Simulation summary

formula & case & functional & remark & result \\
\hline
HMe-amd adsorbed on Al/Ni-terminated NiAl(110) & HMe-amd: N,N'-dimethylacetamidine & optB88-vdW//rev-vdW-DF2 & the same calculation in rev-vdW-DF2 missed its lab check & adsorption energy (negative if bound) -1.37 eV; formation energy (against CH4(g), NH3(g) and H2(g)) 3.12 eV \\
N2 adsorbed on Si(100)-(2×1), with one OH and one H on each dimer, and every OH on the same side of the row & coverage 0.85 per nm², intact & r²SCAN+rVV10 & not checked against measurements & adsorption energy (negative if bound) -0.13 eV \\
hexafluoroacetylacetone (enol) adsorbed on amorphous SiO2 with 4.1 F per nm² & non-dissociative adsorption, θ = 0.69 nm⁻² & RPBE-D3//r²SCAN+rVV10 & not checked against measurements; one small patch, and a learned potential made the glass; the surface is metastable, as it has a lower form & adsorption energy (negative if bound) -0.54 eV \\
CrCp2 adsorbed on hydroxylated α-Al2O3(0001), with 15.3 bridging OH per nm² & non-dissociative adsorption, θ = 0.73 nm⁻² & r²SCAN+rVV10 & not checked against measurements & adsorption energy (negative if bound) -0.79 eV \\
TaF5 on the bare TiN(100) surface & non-dissociative adsorption, θ = 0.86 nm⁻² & rev-vdW-DF2 & the same calculation in r2SCAN+rVV10 missed its lab check; counts from the monomer, though the vapour can be largely dimers & adsorption energy (negative if bound) -3.25 eV \\
Si2H6(ads) on Ir(111) with an initial acetylacetonate coverage of 3.1 per nm² & 1.61 nm² cell, acac: acetylacetonate & optB88-vdW//rev-vdW-DF2 & the same calculation in rev-vdW-DF2 missed its lab check on clean surfaces; it may split as it lands; the layer has a lower arrangement that the search missed; the search may have missed a lower arrangement of the layer & adsorption energy (negative if bound) -0.44 eV \\
OH on the bare MgO(100) surface & non-dissociative adsorption, θ = 0.71 nm⁻² & RPBE-D3//r²SCAN+rVV10 & not checked against measurements & adsorption energy (negative if bound) -1.13 eV \\
GeH4 adsorbed on hydroxylated m-ZrO2(-111), 4.5 bridging OH nm⁻² & non-dissociative adsorption, θ = 0.75 nm⁻² & rev-vdW-DF2//r²SCAN+rVV10 & not checked against measurements & adsorption energy (negative if bound) -0.33 eV \\
AlH3(NMe3) adsorbed on Ru(0001), with a quarter layer of O in hcp hollows (2×2) & non-dissociative adsorption, θ = 0.99 nm⁻² & vdW-DF2 & not checked against measurements; at best metastable, as a reacted form is lower in r2SCAN+rVV10 & adsorption energy (negative if bound) -1.49 eV \\
H2 adsorbed on Ru/Si-terminated CsCl-type RuSi(110) & - & RPBE//rev-vdW-DF2 & the same calculation in rev-vdW-DF2 missed its lab check & adsorption energy (negative if bound) -0.13 eV \\
hexafluoroacetylacetone (enol) adsorbed on AlN(0001), with NH2 on three in four of the top Al atoms and NH3 on the rest & non-dissociative adsorption, θ = 1.00 nm⁻² & ωB97M-V//r²SCAN+rVV10 & not checked against measurements; the slab has an unscreened polarization field; at best metastable, as a reacted form is lower in r2SCAN+rVV10 & adsorption energy (negative if bound) -0.74 eV \\
C2H2 adsorbed on bare W(110) & coverage 0.88 per nm², intact & r²SCAN+rVV10 & this method missed its lab check & adsorption energy (negative if bound) -4.99 eV \\